Simulation summary

Compound & Space group & Theory & Calculated band gap [eV] \\
\hline
IrAgCu2 & P4/mmm & DFT (r2SCAN) & 0.0 \\